{"formula": "Al(N(CH3)2)I2 adsorbed on Al/Cu-terminated η2-CuAl(001) (axes b < c < a)", "xc": "r2SCAN+rVV10//rev-vdW-DF2", "remark": "the same calculation in rev-vdW-DF2 missed its lab check on binding energies", "harmonic free energy of adsorption at 10 Pa (200 °C) [eV]": -1.48, "harmonic free energy of adsorption at 10 Pa (300 °C) [eV]": -1.18, "harmonic free energy of adsorption at 10 Pa (400 °C) [eV]": -0.88}
{"formula": "Al(C2H5)2F/D0_23-ZrAl3(110) (Al-terminated)", "xc": "optB88-vdW//rev-vdW-DF2", "remark": "the same calculation in rev-vdW-DF2 missed its lab check on binding energies; some starts fell apart, so it may be short-lived", "harmonic free energy of adsorption at 10 Pa (200 °C) [eV]": -0.27, "harmonic free energy of adsorption at 10 Pa (300 °C) [eV]": 0.02, "harmonic free energy of adsorption at 10 Pa (400 °C) [eV]": 0.30}
{"formula": "Al(N(CH3)2)2Cl adsorbed on the Al-terminated Ni2Al3(10-11) surface", "xc": "optB88-vdW//rev-vdW-DF2", "remark": "the same calculation in rev-vdW-DF2 missed its lab check on binding energies", "harmonic free energy of adsorption at 10 Pa (200 °C) [eV]": -1.88, "harmonic free energy of adsorption at 10 Pa (300 °C) [eV]": -1.56, "harmonic free energy of adsorption at 10 Pa (400 °C) [eV]": -1.24}
{"formula": "NH3 on Rh(100)", "xc": "optB88-vdW//rev-vdW-DF2", "remark": "the same calculation in rev-vdW-DF2 missed its lab check on binding energies", "harmonic free energy of adsorption at 10 Pa (200 °C) [eV]": -0.07, "harmonic free energy of adsorption at 10 Pa (300 °C) [eV]": 0.14, "harmonic free energy of adsorption at 10 Pa (400 °C) [eV]": 0.35}